crystal	case	functional	remark	shortest interfacial H–Rh bond, adsorbate H to surface Rh [Å]
atomic hydrogen adsorbed on rhodium (211) with oxygen preadsorbed at 5.6 atoms/nm²	surface cell area 1.07 nm²	rev-vdW-DF2	the search may have missed a lower arrangement of the layer	1.73